Simulation summary

| compound | symmetry | case | functional | remark | result |
|---|---|---|---|---|---|
| Fe1 Sn2 | I4/mcm | - | DFT (PBEsol) | - | formation energy -0.04 eV per atom |
| PaScTc2 | Fm-3m | - | r2SCAN+rVV10 | - | volume 18.2 Å3/atom |
| Mo1 Zr5 | C2/m | - | r2SCAN meta-GGA | - | mass density 7.00 g/cm^3; E_compound − E_competing phases 59 meV atom⁻¹; cohesive energy of the solid 5.65 eV per atom; N(EF) 1.18 per eV per atom |
| Ca1 Ga10 O16 (0001) surface | R3m | - | r2SCAN meta-GGA | - | surface formation energy 0.88 J/m² |
| Al1 N1 Ti3 (023) surface | Cmcm | - | DFT-LDA | - | surface formation energy 2.43 J/m² |
| TmAuW2O8 | Pmmn | no spin | HSE06 hybrid DFT | - | mass density 6.54 g/cm^3 |
| In1 Sc1 Te3 | R3m | - | HSE06 hybrid DFT | - | theoretical minimum direct band gap 1.27 eV; theoretical band-gap energy (incl. SOC) 0.81 eV |
| Dy1 Ni1 Si2 | Cmcm | - | r2SCAN with the RPA's correction | - | average vacancy-set energy with RPA correction 1.93 eV |
| Cu1 Fe2 O12 V3 | P-1 | - | r2SCAN+U | - | total magnetic moment per atom 0.00 μB per atom |
| Br2 F1 La2 N1 | Ibam | gap: G0W0, wavelength: 589, thickness: 500 | r2SCAN with independent particles and G0W0's gap, at 589 nm | - | real part of the refractive index at 589 nm (provided the direct gap exceeds the photon energy) 2.08; birefringence Δn at 589 nm for a photon energy below the direct gap 0.061 |
| ScGe2 | Cmcm | (151) surface | DFT (PBEsol) | - | E_vac − EF 3.66 eV |
| tetragonal WSi2 | I4/mmm | dilute Cr solute | r2SCAN meta-GGA | - | E_sol(Cr) -0.53 eV; solution energy of Cr at the solubility limit 0.27 eV; Cr solute misfit volume ΔV -4.3 Å3 |
| Ba1 O3 Zn2 | Cmc21 | - | r2SCAN meta-GGA | - | mass density 5.87 g/cm^3; E_compound − E_competing phases 8 meV atom⁻¹; cohesive energy of the solid 4.30 eV per atom |
| CuPt-ordered GaAlAs2 (11-20) surface | - | - | r2SCAN meta-GGA | on (11−20), with the saddle 0.70 eV below the gas | DFT-r2SCAN reaction barrier for H2O dissociation starting from the free molecule and clean surface 0.00 eV |
| Li8 Ni1 O24 Ta7 | P1 | - | r2SCAN meta-GGA | the magnetic order is undecided | total magnetic moment per atom 0.03 μB per atom |
| BaGa2SiSe6 | P1 | - | r2SCAN meta-GGA | - | shallow-donor binding energy in the hydrogenic effective-mass approximation 73.0 meV; orbit radius of a donor electron in the hydrogenic model 7.7 Å; ε_static (point-charge screening) 13.3 |